First-principles data

DFT (r2SCAN) run on amorphous InGaZnO4 cooled from the melt at 3 K/ps, In atom (bonded to 5 O; 3.94 Å from the defect) at interstitial H (charge +1; as a hydroxyl; nearest metals Zn at 2.4 Å, Zn at 2.4 Å, In at 2.5 Å, Ga at 2.6 Å and Ga at 2.9 Å) (remark: not checked against measurements; a learned potential made the glass; includes a lasting rearrangement of the glass; without the cell's charged background, about 0.2 eV higher per unit of positive charge; with the core hole its sign may differ) finished: initial-state In 1s binding-energy shift (relative to its element's mean in the defect-free film) = -0.28 eV, initial-state In 1s binding-energy shift (relative to the same atom without the defect) = 0.00 eV